First-principles data

r²SCAN+rVV10 predicts that AgIn2AsSe2 (I-4m2) has a phonon free energy Fph(50 K) of 22 meV per atom, a phonon free energy Fph(100 K) of 15 meV per atom, a phonon free energy Fph(200 K) of -12 meV per atom, a phonon free energy Fph(298 K) of -51 meV per atom, a phonon free energy Fph(600 K) of -214 meV per atom and a phonon free energy Fph(1000 K) of -489 meV per atom.
DFT-r2SCAN gives Nb₂Co₂GaSb (I4̄2d, no. 122) a phonon free energy Fph(50 K) of 38 meV per atom, a phonon free energy Fph(100 K) of 36 meV per atom, a phonon free energy Fph(200 K) of 22 meV per atom, a phonon free energy Fph(298 K) of -2 meV per atom, a phonon free energy Fph(600 K) of -118 meV per atom and a phonon free energy Fph(1000 K) of -331 meV per atom.
DFT-r2SCAN gives tetragonal BaNi2As2 (I4/mmm) a phonon free energy Fph(50 K) of 25 meV per atom, a phonon free energy Fph(100 K) of 20 meV per atom, a phonon free energy Fph(200 K) of -4 meV per atom, a phonon free energy Fph(298 K) of -39 meV per atom, a phonon free energy Fph(600 K) of -191 meV per atom and a phonon free energy Fph(1000 K) of -451 meV per atom.
DFT-r2SCAN gives Cu₃VTe₃Se (R3m, no. 160) a phonon free energy Fph(50 K) of 27 meV per atom, a phonon free energy Fph(100 K) of 22 meV per atom, a phonon free energy Fph(200 K) of 0.0 meV per atom, a phonon free energy Fph(298 K) of -33 meV per atom, a phonon free energy Fph(600 K) of -179 meV per atom and a phonon free energy Fph(1000 K) of -432 meV per atom.
r²SCAN+U+rVV10 predicts that AgCoF₆ (P1̄, no. 2) has a phonon free energy Fph(50 K) of 52 meV per atom, a phonon free energy Fph(100 K) of 50 meV per atom, a phonon free energy Fph(200 K) of 37 meV per atom, a phonon free energy Fph(298 K) of 16 meV per atom, a phonon free energy Fph(600 K) of -88 meV per atom and a phonon free energy Fph(1000 K) of -284 meV per atom.
DFT-r2SCAN predicts that SrZrGeO₅ (C2/c, no. 15) has a phonon free energy Fph(50 K) of 65 meV per atom, a phonon free energy Fph(100 K) of 63 meV per atom, a phonon free energy Fph(200 K) of 53 meV per atom, a phonon free energy Fph(298 K) of 35 meV per atom, a phonon free energy Fph(600 K) of -57 meV per atom and a phonon free energy Fph(1000 K) of -234 meV per atom.
r²SCAN+rVV10 predicts that Ca2LaInSe4 (P2/m) has a phonon free energy Fph(50 K) of 21 meV per atom, a phonon free energy Fph(100 K) of 15 meV per atom, a phonon free energy Fph(200 K) of -10 meV per atom, a phonon free energy Fph(298 K) of -47 meV per atom, a phonon free energy Fph(600 K) of -206 meV per atom and a phonon free energy Fph(1000 K) of -476 meV per atom.
r²SCAN+U gives Mn₃(BO₃)₂ (Pnnm, no. 58) a phonon free energy Fph(50 K) of 88 meV per atom, a phonon free energy Fph(100 K) of 86 meV per atom, a phonon free energy Fph(200 K) of 79 meV per atom, a phonon free energy Fph(298 K) of 64 meV per atom, a phonon free energy Fph(600 K) of -13 meV per atom and a phonon free energy Fph(1000 K) of -167 meV per atom.
r²SCAN+U gives KNiAsO₄ (R3̄, no. 148) a phonon free energy Fph(50 K) of 67 meV per atom, a phonon free energy Fph(100 K) of 65 meV per atom, a phonon free energy Fph(200 K) of 55 meV per atom, a phonon free energy Fph(298 K) of 37 meV per atom, a phonon free energy Fph(600 K) of -53 meV per atom and a phonon free energy Fph(1000 K) of -227 meV per atom.
DFT-r2SCAN predicts that ScRh3C (Pm-3m) has a phonon free energy Fph(50 K) of 42 meV per atom, a phonon free energy Fph(100 K) of 38 meV per atom, a phonon free energy Fph(200 K) of 22 meV per atom, a phonon free energy Fph(298 K) of -5 meV per atom, a phonon free energy Fph(600 K) of -126 meV per atom and a phonon free energy Fph(1000 K) of -345 meV per atom.
DFT-r2SCAN gives NdRh₄B₄ (P4₂/nmc, no. 137) a phonon free energy Fph(50 K) of 52 meV per atom, a phonon free energy Fph(100 K) of 50 meV per atom, a phonon free energy Fph(200 K) of 38 meV per atom, a phonon free energy Fph(298 K) of 17 meV per atom, a phonon free energy Fph(600 K) of -87 meV per atom and a phonon free energy Fph(1000 K) of -281 meV per atom.
r²SCAN+rVV10 gives MgGa₂Te₄ (R3̄m, no. 166) a phonon free energy Fph(50 K) of 23 meV per atom, a phonon free energy Fph(100 K) of 17 meV per atom, a phonon free energy Fph(200 K) of -9 meV per atom, a phonon free energy Fph(298 K) of -47 meV per atom, a phonon free energy Fph(600 K) of -205 meV per atom and a phonon free energy Fph(1000 K) of -475 meV per atom.
DFT-r2SCAN gives BaSrPtO3 (C2/m) a phonon free energy Fph(50 K) of 45 meV per atom, a phonon free energy Fph(100 K) of 41 meV per atom, a phonon free energy Fph(200 K) of 25 meV per atom, a phonon free energy Fph(298 K) of 0.0 meV per atom, a phonon free energy Fph(600 K) of -118 meV per atom and a phonon free energy Fph(1000 K) of -333 meV per atom.
DFT-r2SCAN predicts that TmCoIn5 (P4/mmm) has a phonon free energy Fph(50 K) of 21 meV per atom, a phonon free energy Fph(100 K) of 15 meV per atom, a phonon free energy Fph(200 K) of -11 meV per atom, a phonon free energy Fph(298 K) of -49 meV per atom, a phonon free energy Fph(600 K) of -209 meV per atom and a phonon free energy Fph(1000 K) of -481 meV per atom.
DFT-r2SCAN gives Ag₂TiI₆O₁₈ (R3̄, no. 148) a phonon free energy Fph(50 K) of 60 meV per atom, a phonon free energy Fph(100 K) of 57 meV per atom, a phonon free energy Fph(200 K) of 43 meV per atom, a phonon free energy Fph(298 K) of 21 meV per atom, a phonon free energy Fph(600 K) of -84 meV per atom and a phonon free energy Fph(1000 K) of -278 meV per atom.
DFT-r2SCAN predicts that YIr₃B₂ (P6/mmm, no. 191) has a phonon free energy Fph(50 K) of 44 meV per atom, a phonon free energy Fph(100 K) of 40 meV per atom, a phonon free energy Fph(200 K) of 23 meV per atom, a phonon free energy Fph(298 K) of -4 meV per atom, a phonon free energy Fph(600 K) of -127 meV per atom and a phonon free energy Fph(1000 K) of -347 meV per atom.
DFT-r2SCAN gives RhSbS (Pca21) a phonon free energy Fph(50 K) of 40 meV per atom, a phonon free energy Fph(100 K) of 37 meV per atom, a phonon free energy Fph(200 K) of 24 meV per atom, a phonon free energy Fph(298 K) of 0.0 meV per atom, a phonon free energy Fph(600 K) of -115 meV per atom and a phonon free energy Fph(1000 K) of -325 meV per atom.
DFT-r2SCAN gives Mg(HSO₄)₂ (P2₁/c, no. 14) a phonon free energy Fph(50 K) of 130 meV per atom, a phonon free energy Fph(100 K) of 129 meV per atom, a phonon free energy Fph(200 K) of 121 meV per atom, a phonon free energy Fph(298 K) of 109 meV per atom, a phonon free energy Fph(600 K) of 42 meV per atom and a phonon free energy Fph(1000 K) of -93 meV per atom.
DFT-r2SCAN gives Heusler ScPd₂In (Fm3̄m, no. 225) a phonon free energy Fph(50 K) of 23 meV per atom, a phonon free energy Fph(100 K) of 17 meV per atom, a phonon free energy Fph(200 K) of -9 meV per atom, a phonon free energy Fph(298 K) of -45 meV per atom, a phonon free energy Fph(600 K) of -202 meV per atom and a phonon free energy Fph(1000 K) of -470 meV per atom.
r²SCAN+rVV10 predicts that Ag₂GaAlSe₄ (I4̄, no. 82) has a phonon free energy Fph(50 K) of 28 meV per atom, a phonon free energy Fph(100 K) of 21 meV per atom, a phonon free energy Fph(200 K) of -4 meV per atom, a phonon free energy Fph(298 K) of -39 meV per atom, a phonon free energy Fph(600 K) of -192 meV per atom and a phonon free energy Fph(1000 K) of -453 meV per atom.
DFT-r2SCAN gives CaCuN (P42/mmc) a phonon free energy Fph(50 K) of 50 meV per atom, a phonon free energy Fph(100 K) of 48 meV per atom, a phonon free energy Fph(200 K) of 35 meV per atom, a phonon free energy Fph(298 K) of 14 meV per atom, a phonon free energy Fph(600 K) of -93 meV per atom and a phonon free energy Fph(1000 K) of -291 meV per atom.
DFT-r2SCAN predicts that AgSeF6 (Fm-3m) has a phonon free energy Fph(50 K) of 38 meV per atom, a phonon free energy Fph(100 K) of 33 meV per atom, a phonon free energy Fph(200 K) of 14 meV per atom, a phonon free energy Fph(298 K) of -15 meV per atom, a phonon free energy Fph(600 K) of -145 meV per atom and a phonon free energy Fph(1000 K) of -376 meV per atom.
DFT-r2SCAN gives Ag6ZrF12 (R-3) a phonon free energy Fph(50 K) of 32 meV per atom, a phonon free energy Fph(100 K) of 27 meV per atom, a phonon free energy Fph(200 K) of 4 meV per atom, a phonon free energy Fph(298 K) of -28 meV per atom, a phonon free energy Fph(600 K) of -171 meV per atom and a phonon free energy Fph(1000 K) of -419 meV per atom.
DFT-r2SCAN predicts that BaZn₂P₂ (I4/mmm, no. 139) has a phonon free energy Fph(50 K) of 30 meV per atom, a phonon free energy Fph(100 K) of 25 meV per atom, a phonon free energy Fph(200 K) of 4 meV per atom, a phonon free energy Fph(298 K) of -28 meV per atom, a phonon free energy Fph(600 K) of -169 meV per atom and a phonon free energy Fph(1000 K) of -416 meV per atom.
DFT-r2SCAN predicts that SrZnAsO (P3̄m1, no. 164) has a phonon free energy Fph(50 K) of 37 meV per atom, a phonon free energy Fph(100 K) of 34 meV per atom, a phonon free energy Fph(200 K) of 18 meV per atom, a phonon free energy Fph(298 K) of -9 meV per atom, a phonon free energy Fph(600 K) of -132 meV per atom and a phonon free energy Fph(1000 K) of -354 meV per atom.
r²SCAN+rVV10 gives C₄H₁₆B₂N₂ (P1̄, no. 2) a phonon free energy Fph(50 K) of 245 meV per atom, a phonon free energy Fph(100 K) of 244 meV per atom, a phonon free energy Fph(200 K) of 240 meV per atom, a phonon free energy Fph(298 K) of 233 meV per atom, a phonon free energy Fph(600 K) of 197 meV per atom and a phonon free energy Fph(1000 K) of 117 meV per atom.
DFT-r2SCAN gives Ga₂AlCrS₆ (C2/c, no. 15) a phonon free energy Fph(50 K) of 46 meV per atom, a phonon free energy Fph(100 K) of 44 meV per atom, a phonon free energy Fph(200 K) of 31 meV per atom, a phonon free energy Fph(298 K) of 9 meV per atom, a phonon free energy Fph(600 K) of -98 meV per atom and a phonon free energy Fph(1000 K) of -298 meV per atom.
DFT-r2SCAN gives Cs₂AgPbF₆ (Fm3̄m, no. 225) a phonon free energy Fph(50 K) of 24 meV per atom, a phonon free energy Fph(100 K) of 18 meV per atom, a phonon free energy Fph(200 K) of -8 meV per atom, a phonon free energy Fph(298 K) of -45 meV per atom, a phonon free energy Fph(600 K) of -203 meV per atom and a phonon free energy Fph(1000 K) of -471 meV per atom.
DFT-r2SCAN predicts that Pb₃P₄O₁₃ (P1̄, no. 2) has a phonon free energy Fph(50 K) of 84 meV per atom, a phonon free energy Fph(100 K) of 82 meV per atom, a phonon free energy Fph(200 K) of 69 meV per atom, a phonon free energy Fph(298 K) of 50 meV per atom, a phonon free energy Fph(600 K) of -40 meV per atom and a phonon free energy Fph(1000 K) of -212 meV per atom.
r²SCAN+U gives γ-MnO(OH) (P2₁/c, no. 14) a phonon free energy Fph(50 K) of 129 meV per atom, a phonon free energy Fph(100 K) of 129 meV per atom, a phonon free energy Fph(200 K) of 124 meV per atom, a phonon free energy Fph(298 K) of 113 meV per atom, a phonon free energy Fph(600 K) of 52 meV per atom and a phonon free energy Fph(1000 K) of -76 meV per atom.
DFT-r2SCAN predicts that Ba3YIr2O9 (P63/mmc) has a phonon free energy Fph(50 K) of 54 meV per atom, a phonon free energy Fph(100 K) of 51 meV per atom, a phonon free energy Fph(200 K) of 37 meV per atom, a phonon free energy Fph(298 K) of 15 meV per atom, a phonon free energy Fph(600 K) of -91 meV per atom and a phonon free energy Fph(1000 K) of -288 meV per atom.
r²SCAN+rVV10 gives TlRe₃Se₄Cl₂ (P1̄, no. 2) a phonon free energy Fph(50 K) of 31 meV per atom, a phonon free energy Fph(100 K) of 26 meV per atom, a phonon free energy Fph(200 K) of 5 meV per atom, a phonon free energy Fph(298 K) of -27 meV per atom, a phonon free energy Fph(600 K) of -166 meV per atom and a phonon free energy Fph(1000 K) of -410 meV per atom.